When LaNi5Ga2 (space group Immm) is calculated with DFT-r2SCAN, the ρ × λ (worst axis) is 19.0 ×10⁻¹⁶ Ω m².
We ran DFT-r2SCAN on Ca3MgPt3 (space group Cmcm) and found that its ρ × λ (worst axis) is 24.8 ×10⁻¹⁶ Ω m².
We ran DFT-r2SCAN on Ca2CuAu3Zn4 (space group P-4m2) and found that its ρ × λ (worst axis) is 20.6 ×10⁻¹⁶ Ω m².
When SrZnBi2 (space group Pnma) is calculated with r2SCAN+rVV10, the ρ × λ (worst axis) is 349 ×10⁻¹⁶ Ω m².